Computed values

We ran PET-OMat-S (machine-learned potential) on a Te<sub>Br</sub> center in Ba<sub>2</sub>F<sub>2</sub>BrI (P4mm) (1 out of 4) and found that its substitution energy is 2.96 eV.
We ran TASK on a Cr<sub>Bi</sub> center in Bi<sub>2</sub>O<sub>2</sub>Se (I4/mmm) (1 out of 10) and found that its total spin magnetic moment of the cell is 3.003 μB and its highest spin moment of any atom is 3.348 μB.
When a neutral H<sub>i</sub> center in Hf<sub>2</sub>NiSi<sub>2</sub> (C2/m) (supercell of 30 atoms) is calculated with r²SCAN (remark: doubtful: the average over energy may be far from the value at the Fermi level itself, and can even change the other way), the density of states N(E) averaged over approximately E<sub>F</sub> ± 0.4 eV is 0.448 states/eV per atom.
When a Cd<sub>In</sub> center in HfZrInAl (P4mm) (1 out of 8) is calculated with BEEF-vdW, the density of states N(E) averaged over approximately E<sub>F</sub> ± 0.4 eV is 0.683 states/eV per atom.
When a neutral V<sub>Co</sub> center in TiCoSn (P6<sub>3</sub>/mmc) (36-atom simulation cell, with respect to the elemental phases) is calculated with LDA (remark: doubtful: it includes the strain energy of another functional's geometry), the formation enthalpy is 0.22 eV.
When TaPd (P4/nmm) is calculated with r²SCAN+SOC, the density of states N(E) averaged over approximately E<sub>F</sub> ± 0.2 eV is 0.520 states/eV per atom and the mean Fermi velocity ⟨v<sub>F</sub>⟩ is 4.917 10⁵ m/s.
We ran SevenNet-0 (machine-learned potential) on La<sub>4</sub>Y<sub>2</sub>Sn<sub>3</sub>N<sub>2</sub> (Imm2) and found that its incompressibility is 49 GPa.
We ran PBEsol+D3 on AsSeCl (P3m1) and found that its electron effective mass is 0.25 m0.
When a neutral V<sub>Li</sub> center (next to 4 Li and 4 Sb) in Li<sub>2</sub>PdSb (F-43m) (32-atom simulation cell, with respect to the elemental phases) is calculated with HSE (remark: doubtful: it includes the strain energy of another functional's geometry), the formation enthalpy is 1.14 eV.
We ran GGA-PBEsol on the Y<sub>2</sub>InN(001) surface (Cmcm) (12.0 Å slab) and found that its specific surface energy is 1.06 J m⁻².
We ran rVV10 on NiCO5 (P1) (remark: doubtful: the run may have ended in a false, metastable or unconverged electronic or spin state) and found that its electron effective mass is 2.48 m0.
We ran r²SCAN+SOC on the TiNb<sub>4</sub>Mo<sub>5</sub>(110) surface (P4/mmm) (9.0 Å slab) (remark: doubtful: it includes the strain energy of another functional's geometry) and found that its specific surface energy is 2.59 J m⁻².